First-principles data

1. bare TiN(100) slab, Mo(CO)6 adsorbed on a full inhibitor layer of 2,2,6,6-tetramethyl-3,5-heptanedione (enol) (bound by Hthd → C11H19O2* + ½ H2; 1.7 per nm²), less one molecule per cell,, 1.78 nm² surface unit cell, gas-phase pressure of 10 Pa: transition-state theory on r²SCAN+rVV10 (remark: not checked against measurements; its electronic state is in doubt; with estimated vibrations) log10 θeq of the intact molecule at 250 °C, neglecting reactions 0.0
2. amorphous HfO2 with 6.7 OH per nm², tris(methylcyclopentadienyl)yttrium adsorbed on a full inhibitor layer of aniline (bound by aniline + OH* → C6H6N* + H2O; 4.2 per nm²), 1.19 nm² cell, gas at 10 Pa: transition-state theory on HSE06-D3(BJ)//r²SCAN+rVV10 (remark: not checked against measurements; one patch of a glass that a learned potential made; with estimated vibrations) log10 θeq of the intact molecule at 250 °C, neglecting reactions -6.4
3. methylated amorphous SiO₂ as a model for SiOCH, with 2.8 Si–CH₃ nm⁻² and 1.4 OH nm⁻², dicobalt hexacarbonyl tert-butylacetylene adsorbed, surface cell area 1.45 nm²: r²SCAN+rVV10 (remark: one patch of a glass that a learned potential made; the slab may have a lower form) change in surface dipole moment per simulation cell upon adsorption (positive when its positive end faces outward) -0.12 e Å, shift in the adsorption energy due to zero-point vibrations 0.02 eV, harmonic ΔS of adsorption at 250 °C and 1 bar -204 J/(mol K)
4. bare W(110), WOCl4 adsorbed on a full inhibitor layer of aniline (bound by aniline → C6H6N* + ½ H2; 2.7 per nm²), 1.48 nm² cell: transition-state theory on optB88-vdW//r²SCAN+rVV10 (remark: not checked against measurements; each molecule is taken to wait as the bound ion; the adsorbed precursor is ionized, so this holds only at about one per cell; with estimated vibrations) Arrhenius desorption activation energy of the intact molecule at 400 °C 1.74 eV, lg(k_des/s⁻¹), molecular desorption, T = 250 °C -0.1, lg(k_des/s⁻¹), molecular desorption, T = 400 °C 3.7, lg(k_des/s⁻¹), molecular desorption, T = 550 °C 6.0